[r2SCAN] tetragonal ordered ScGa0.8Al0.2 in P4/mmm: K_0 = 83 GPa
[r²SCAN+rVV10] monoclinic lanthanum palladium platinum iodide (La4PdPtI2) in P2/m: interband ε_2 at 3 eV = 6.4, interband ε_2 at 5 eV = 6.6